- trigonal KNaCu2Te2 (P-3m1), (11-20) face, d_slab = 4.4 Å: SCAN+rVV10 electron affinity 1.97 eV
- CdIn4As4Se (R3m), (11-20) surface, 8.6 Å film: r²SCAN+rVV10 electron affinity 4.07 eV
- monoclinic CaBiS2Br (C2/m), (010) face, d_slab = 6.0 Å: HSE12 electron affinity 3.57 eV
- orthorhombic In3NP2 (Cmc2_1), (110) face, d_slab = 3.8 Å: GGA-PBEsol electron affinity 3.58 eV
- LiMgBN2 (I-4m2), (100) surface, 15.1 Å film: r²SCAN electron affinity 2.03 eV
- monoclinic Sr2In2O5 (C2/m), (100) face, d_slab = 4.8 Å: HSEsol electron affinity 2.32 eV
- monoclinic CsAlSe2 (C2/c), (001) face, d_slab = 11.1 Å: GGA-PBEsol electron affinity 2.70 eV
- monoclinic K2OsBr6 (C2/m), (001) face, d_slab = 5.9 Å: HSE12 electron affinity 4.48 eV
- tetragonal MgZn4Se5 (I-4), (100) face, d_slab = 13.5 Å: BEEF-vdW electron affinity 4.75 eV
- orthorhombic Ca2MgO3 (Immm), (001) face, d_slab = 4.9 Å: rMS-RPBEl electron affinity 1.18 eV
- monoclinic BeTlCl3 (C2/m), (110) face, d_slab = 13.5 Å: HSEsol electron affinity 2.33 eV
- orthorhombic HgSe (Pnma), nanosheet, 3-layer-thick film: HLE16 electron affinity 5.44 eV
- ZrPtZnIn, (110)-oriented film, ≈9 Å thick, In → Al substitution at the outermost In sites: HSE electron affinity 4.33 eV
- CuC4N2H4Cl2, Cd substituting for Cu in a sheet, 1 in 4: r²SCAN+D3(BJ)-ATM electron affinity 4.84 eV
- low-cristobalite AlPO4, (110) face, d_slab = 5.1 Å: r²SCAN electron affinity 2.18 eV
- hexagonal YH3O3, (10-10) face, d_slab = 10.8 Å: SCAN electron affinity 1.53 eV